We ran HISS on Sn_Nb (3-fold site) in trigonal CuNb2CS2 (P3m1) (1 in 8) and found that its mean density of states in a window of roughly ±0.4 eV centred on EF is 0.133 states/eV per atom.

We ran hybrid DFT (HSE06) on Sc_Y^0 in rhombohedral AlSc2YN4 (R-3m) (32-atom cell, from the pure elements) (remark: doubtful: it includes the strain energy of another functional's geometry) and found that its defect formation energy is -0.83 eV.